Calculated properties

Task: estimate the r2SCAN+SOC result for the (110) ScHfP2 surface (#141) (5.5 Å slab).
Answer: average DOS within approximately ±0.2 eV of the Fermi level 0.407 states/eV per atom

Q: What does PET-OMat-S (machine-learned potential) give for Zr-site Ta (12-fold site) in Zr3Cu4Si4 (#12) (on 1 of 9 sublattice sites)?
A: The substitution energy is 1.4 eV.

Q: What does LAK give for calcite-type FeBO3?
A: The maximum local spin moment is 4.162 Bohr magnetons.
Experiment gives it an ordered moment of 4.7 μB (for Fe, 77 K).

Q: What does HSE06 hybrid DFT give for the (110) NbRhSb surface (#216) (8.7 Å slab) (remark: doubtful: this k-mesh is coarse for a metal)?
A: The electron affinity is 4.4 eV.

Task: estimate the HSE06 hybrid DFT result for ScSbO3 (R3m).
Answer: calculated E_gap 4.7 eV

Q: What does HISS give for BaAg2SiSe2Te2 (#5)?
A: The calculated Eg (direct) is 1.458 eV.

Q: What does N12-SX give for the (11-20) Rb2HfF6 surface (#164) (12.2 Å slab)?
A: The electron affinity is 1.7 eV.

Task: estimate the DFT (PBEsol) result for a neutral O interstitial defect in Sc5As4Se (#71) (supercell size: 30 atoms).
Answer: average DOS within approximately ±0.4 eV of the Fermi level 0.169 states/eV per atom

Q: What does HLE17 give for the (110) Cu2SnS2Se surface (#36) (17.3 Å slab)?
A: The ionization potential (IP) is 6.3 eV.

Task: estimate the DFT-LDA result for a neutral Sb vacancy in Ca3SbBr3 (Pm-3m) (28-atom cell).
Answer: calculated maximum gap around the Fermi energy 1.068 eV and calculated energy gap between occupied and unoccupied states 0.000 eV

Task: estimate the DFT (PBEsol) result for neutral Se on the Sn site (next to 4 Se and 2 Te) in Sn2Ge3Se4Te (#8) (30-atom supercell, elemental reference states).
Answer: ΔEf 1.6 eV

Q: What does r2SCAN meta-GGA give for MnRhCoGa (#216)?
A: The wavenumber of the lowest-lying optical phonon at the Brillouin zone centre (negative if imaginary) is 198.1 cm-1.

Q: What does optPBE-vdW give for Pb2Sn2S3Te (#2) (remark: doubtful: it includes the strain energy of another functional's geometry)?
A: The E_form is -0.5 eV/atom.

Task: estimate the DFT-LDA result for V substituting for Hg in Cu2HgSnTe4 (I-42m) (1 in 4) (remark: doubtful: the moment doesn't fit the electron count, so bands are partly filled on this k-mesh).
Answer: calculated energy gap between occupied and unoccupied states 0.000 eV

Task: estimate the r2SCAN meta-GGA result for the (110) surface of HfTi4C5 (C2/m) (8.8 Å film).
Answer: work function φ 3.9 eV

Q: What does HSE06 hybrid DFT give for Se (#63)?
A: The calculated E_gap is 0.0 eV.
Measurements on Se (hexagonal, P3121) find a band gap of 1.77 eV.